First-principles data

PBE+D3(BJ) gives the neutral point defect Cu_i in ZrTe2 (space group No. 164) (Zr-rich environment, 27 atoms per supercell) an E_f of 0.24 eV.

HSE06@PBE gives a (0001)-oriented β-Ge3N4 surface (4.7 Å thick) a calculated minimum direct band gap of 1.276 eV.

PBEsol+D3 predicts that a nanosheet of alpha-MgCl2 (N = 2 layers) has an E_vac − E_CBM of 2.54 eV.

PBE predicts that a (11-20)-oriented WC-type NbN surface (8.9 Å thick) has an average nearest-neighbor distance ⟨dNN⟩ of 2.159 Å, a film thickness (nucleus to nucleus) of 7.214 Å and a shortest nearest-neighbor distance of 2.057 Å.